Calculated properties

- cadmium oxide CdO (Pm-3n): HSE06 calculated minimum direct band gap 1.552 eV [measured: CdO (Fm-3m): smallest direct gap = 2.3 eV (approximate)]
- zirconium palladium oxide ZrPd₂O₆ (P-31m): r2SCAN+D3(BJ) calculated minimum direct band gap 1.547 eV